DFT results

Within DFT-r2SCAN, Cu$_{2}$SiO$_{3}$ in Pnma, orthorhombic is found to have a volume of 12 Å^3/atom.
The (100) surface of Mg2Cu in Fddd was studied in DFT-r2SCAN, where its surface energy γ equals 1.0 J m⁻².
ordered Cd$_{0.5}$Zn$_{0.5}$O in Pna2$_{1}$, orthorhombic was studied in the study of doping limits (r2SCAN, against HSE06's band edges), where its p-type pinning energy relative to the VBM equals 0.19 eV and its n-type doping limit below the CBM equals -2.03 eV.
Within DFT-r2SCAN, the (100) surface of RaCu2ThS4 in Cm (remark: may be polar) is found to have a surface energy γ of 0.4 J m⁻².
Within BEEF-vdW, orthorhombic BeSiN$_{2}$ is found to have a ρ of 3.19 g/cm^3 and an energy above the convex hull of competing phases of -145 meV atom⁻¹. Measurements on it find a density of 3.24 g/cm³ (298 K, X-ray).
Within r2SCAN+U, TlNi$_{2}$GeVO$_{7}$ in R$\bar{3}$, rhombohedral is found to have a shear modulus of 22 GPa and a Young's modulus (Y) of 60 GPa.
Within DFT-r2SCAN, Ta$_{26}$CuC$_{27}$ in Fm$\bar{3}$m, cubic (spin-paired calculation) is found to have a volume of 11 Å^3/atom.
Pd$_{5}$Se$_{4}$ in I4/m, tetragonal was studied in DFT (LDA), where its net spin moment equals 0.0 Bohr magnetons per atom.
Ca6Cu5AgBiP5 in P-62m was studied in DFT-r2SCAN, where its formation energy equals -0.9 eV/atom.
Within DFT-r2SCAN, La$_{2}$O$_{3}$ in C2/m, monoclinic is found to have a calculated band gap of 3.4 eV. In the lab, La2O3 (hexagonal, P-3m1) shows a band gap of 5.8 eV.
the (010) Ba$_{3}$GaN$_{3}$ surface in Cmcm, orthorhombic was studied in DFT-r2SCAN, where its ionisation energy equals 2.6 eV.
Y$_{6}$WMo$_{5}$O$_{18}$ in P2$_{1}$, monoclinic was studied in r2SCAN+U, where its maximum local magnetic moment equals 1.67 μ_B, its magnetization equals 0.00 T and its energy gain of the FM state over the most stable alternative spin configuration equals -63 meV per magnetic atom.
Within r2SCAN+rVV10, Rb$_{7}$Ce$_{3}$EuGdS$_{12}$ in P2, monoclinic is found to have a ρ of 4.06 g/cm^3, an energy above the convex hull of competing phases of 1 meV atom⁻¹, an atomization energy per atom of 4.54 eV/atom and a DOS at the Fermi level of 0.47 per eV per atom.
The (20-23) surface of W2N3 in P63/mcm was studied in DFT-r2SCAN, where its surface energy γ equals 2.6 J m⁻².
Within DFT-r2SCAN, the (10-10) surface of Ti3N2S in P63/mmc is found to have a vacuum work function of 3.5 eV.
Within DFT-r2SCAN, Zr2Fe2GeSi in P-6 is found to have a shear modulus of 87 GPa and a Young's modulus (Y) of 217 GPa.